Q: What does r2SCAN+rVV10 give for P21/c-phase Hf0.5Zr0.5O2 with 6.25% of cation sites Y, 6.25% of cation sites Gd and 3.12% of O sites vacant to compensate charge (cell and ions relaxed to zero stress, single Hf14Zr14Y2Gd2O62 SQS cell) (remark: not checked against measurements)?
A: The min(a_pc, b_pc, c_pc) is 5.161 Å, the second-longest pseudocubic lattice parameter is 5.225 Å and the max(a_pc, b_pc, c_pc) is 5.313 Å.

Task: estimate the r²SCAN result for the point defect P_O in rutile germania.
Answer: r_min(P–Ge), charge state q = -1 2.09 Å and distance of the P atom from the lattice site, charge -1 0.55 Å